DFT results

When the tetragonal AlIn₂PAs₂ (1 0 0) surface (No. 119) (4.2 Å thin film) is calculated with TPSS (remark: doubtful: it includes the strain energy of another functional's geometry), the surface energy per unit area is 0.47 J/m^2.

When the monoclinic VMoTa₄C₆ (1 0 0) surface (No. 12) (9.3 Å thin film) is calculated with LDA (remark: doubtful: it includes the strain energy of another functional's geometry), the surface energy per unit area is 3.90 J/m^2.